Simulation summary

Within optB88-vdW, Hf3ScCo2 (space group Fmm2) (remark: doubtful: it includes the strain energy of another functional's geometry) is found to have an E<sub>mix</sub> (ref. Sc<sub>2</sub>Co and Hf<sub>2</sub>Co, both I4/mcm) of 14.29 meV per atom.